First-principles data

SnHg₂SiP₄ (space group I4̄, tetragonal), Mgᵢ center; r2SCAN (remark: with one Hg atom pushed out of its site, may include the filling of a band); insertion voltage V_ins (one Mg atom added): -0.59 V
NiGe64 (space group R-3m), interstitial Mg; r2SCAN; insertion voltage V_ins (one Mg atom added): -0.80 V; ΔV on adding one Mg atom: 20.5 Å3; M_tot(host cell + one Mg atom) − M_tot(host cell): 0.00 μ_B
Al₂Fe₃Si₃ (space group P1̄, triclinic), Mgᵢ center; r2SCAN (remark: with one Al atom pushed out of its site); insertion voltage V_ins (one Mg atom added): -1.67 V; ΔV on adding one Mg atom: 21.2 Å3
SrGe₄O₉ (space group P321, trigonal), Mgᵢ center; r2SCAN; insertion voltage V_ins (one Mg atom added): 0.69 V; ΔV on adding one Mg atom: 13.9 Å3; M_tot(host cell + one Mg atom) − M_tot(host cell): 0.00 μ_B
Sc4In2O9 (space group P-3c1), interstitial Mg; r2SCAN (remark: with one In atom pushed out of its site); insertion voltage V_ins (one Mg atom added): -0.89 V; ΔV on adding one Mg atom: 18.6 Å3
FeThAsN (space group P4/nmm, tetragonal), Mgᵢ center; r2SCAN (remark: with one Fe atom pushed out of its site); insertion voltage V_ins (one Mg atom added): -1.24 V; ΔV on adding one Mg atom: 26.7 Å3
Cu₂Ti₃ (space group I4/mmm, tetragonal), Mgᵢ center; r2SCAN; insertion voltage V_ins (one Mg atom added): -1.41 V; ΔV on adding one Mg atom: 24.8 Å3; M_tot(host cell + one Mg atom) − M_tot(host cell): 2.29 μ_B
IrB (space group P6̄m2, hexagonal), Mgᵢ center; r2SCAN; insertion voltage V_ins (one Mg atom added): -0.72 V; ΔV on adding one Mg atom: 23.0 Å3; M_tot(host cell + one Mg atom) − M_tot(host cell): 0.00 μ_B
Mn₂CeGe₄O₁₂ (space group P4/nbm, tetragonal), Mgᵢ center; r²SCAN+U (remark: with one Mn atom pushed out of its site, may include the filling of a band); insertion voltage V_ins (one Mg atom added): 1.84 V